With r2SCAN, we obtain for a regular Si-O bond near the interface of nitrided SiO2 on Si(001) (0.9 Å into the amorphous SiO2 from interface 1, total charge 0, reaction: among the atoms of Si-O + H2O, a step that breaks O-H and forms Si-O and O-H) (remark: one path at one site in one model; the reactants have a lower arrangement; not checked against measurements) an IS energy referenced to the separated reactants, neutral site and gas-phase H$_2$O of -0.14 eV.